formula	space group	case	theory	ionization potential [eV]
Sn4ZrS2Se8	Cm	ultrathin sheet, layer count 2	r2SCAN+D3(BJ)	6.2
La2GeI2	R-3m	ultrathin sheet, layer count 2	HSE06	5.1